DFT results

| Formula | Symmetry | System | Functional | Computed minimum direct band gap [eV] |
|---|---|---|---|---|
| trigonal As2GaIn2Sb | P3m1 | (11-20) slab, 4.3 Å slab | r2SCAN+D4 | 1.831 |